Simulation summary

Q: What does DFT-r2SCAN give for Ga$_6$CuNi in Cmmm, No. 65?
A: The width of hyperbolic range is 0.00 eV and the mean interband ε2 from 800 to 2500 nm is 38.

Task: estimate the DFT-r2SCAN result for YRu2 in P63/mmc.
Answer: bulk modulus 176 GPa

Task: estimate the DFT-r2SCAN result for MnV$_2$B$_2$ in Immm, No. 71.
Answer: formation energy -0.62 eV/atom

Q: What does r²SCAN+rVV10 give for IrLa$_4$Se$_2$S in P2/m, No. 10?
A: The reflectance (450 nm) is 32 %, the reflectance (550 nm) is 24 %, the reflectance (633 nm) is 20 % and the reflectance (650 nm) is 22 %.

Q: What does DFT-HSE06 give for ordered SrTe$_{0.75}$S$_{0.25}$ in P2/c, No. 13?
A: The computed band gap is 2.46 eV.

Q: What does DFT-r2SCAN give for ordered Sc$_3$In$_{0.5}$Ga$_{0.5}$ in P4/mmm, No. 123?
A: The permittivity at 633 nm (ε1) is -6.7 and the permittivity at 633 nm (ε2) is 17.

Task: estimate the DFT-r2SCAN result for W$_2$CuLaO$_8$ in P$\bar{1}$, No. 2.
Answer: gap slope with pressure 3.0 meV/GPa, computed gap slope with log volume -0.25 eV, computed least direct gap slope with log volume -0.72 eV and hydrostatic bulk modulus 84.8 GPa

Q: What does r²SCAN+U give for SrCrSn(PO4)3 in R-3?
A: The electrons per atom (filled shells, Cr 3d) is 4.0, the band centre from the valence band top (filled shells, Cr 3d) is -1.85 eV, the electrons per atom (filled shells, Sn 5s) is 0.6, the band centre from the valence band top (filled shells, Sn 5s) is -9.00 eV, the electrons per atom (filled shells, Sn 5p) is 0.9 and the band centre from the valence band top (filled shells, Sn 5p) is -6.47 eV.